Simulation summary

[LDA] ZrNbGa (P4/nmm, #129): reflectivity at 589 nm = 50.75 %, refractive index n (λ = 589 nm) = 3.511, optical extinction coefficient at a wavelength of 589 nm = 2.857, refractive index n (λ = 193 nm) = 1.796, optical extinction coefficient at a wavelength of 193 nm = 1.934
[SCAN] AgCuAuInBi2 (Pmm2, #25), 1 + 1 superlattice: reflectivity at 589 nm = 69.64 %, refractive index n (λ = 589 nm) = 2.086, optical extinction coefficient at a wavelength of 589 nm = 4.238, refractive index n (λ = 193 nm) = 0.895, optical extinction coefficient at a wavelength of 193 nm = 1.837
[MN15-L] HfAuGeSi (P4/nmm): reflectivity at 589 nm = 58.32 %, refractive index n (λ = 589 nm) = 3.106, optical extinction coefficient at a wavelength of 589 nm = 3.598, refractive index n (λ = 193 nm) = 1.422, optical extinction coefficient at a wavelength of 193 nm = 2.439
[PBEsol] Pt2Mg3Ag3 (R-3m, #166), 2 + 2 superlattice: reflectivity at 589 nm = 70.55 %, refractive index n (λ = 589 nm) = 1.313, optical extinction coefficient at a wavelength of 589 nm = 3.534, refractive index n (λ = 193 nm) = 1.069, optical extinction coefficient at a wavelength of 193 nm = 1.429
[TASK] TaVPd (P4mm, #99), 1 + 1 superlattice: reflectivity at 589 nm = 58.33 %, optical extinction coefficient at a wavelength of 589 nm = 3.650, refractive index n (λ = 193 nm) = 1.335, optical extinction coefficient at a wavelength of 193 nm = 2.514
[TASK] YbPdPtPb (P4/mmm, #123), 1 + 1 superlattice: reflectivity at 589 nm = 63.90 %, refractive index n (λ = 589 nm) = 2.399, optical extinction coefficient at a wavelength of 589 nm = 3.877, refractive index n (λ = 193 nm) = 1.227, optical extinction coefficient at a wavelength of 193 nm = 1.672
[SCAN] Nb5Pd (P4/mmm, #123): reflectivity at 589 nm = 65.61 %, refractive index n (λ = 589 nm) = 2.774, optical extinction coefficient at a wavelength of 589 nm = 4.245, refractive index n (λ = 193 nm) = 0.901, optical extinction coefficient at a wavelength of 193 nm = 2.920
[r2SCAN] Sc2Ti2GaGe (P4/nmm, #129), 2 + 2 superlattice: reflectivity at 589 nm = 50.94 %, refractive index n (λ = 589 nm) = 3.054, optical extinction coefficient at a wavelength of 589 nm = 2.910, refractive index n (λ = 193 nm) = 1.967, optical extinction coefficient at a wavelength of 193 nm = 2.181